When CaGa4Pd (Cmcm, orthorhombic) is calculated with r2SCAN (remark: metallic, and in good metals electrons carry most of the heat), the ratio of bulk to shear moduli (K/G) is 2.01, the longitudinal elastic wave velocity (vl) is 4.41 km s⁻¹, the shear wave velocity is 2.41 km s⁻¹, the Debye velocity is 2.69 km s⁻¹, the Debye temperature is 303 K and the minimum lattice thermal conductivity is 0.74 W/(m·K).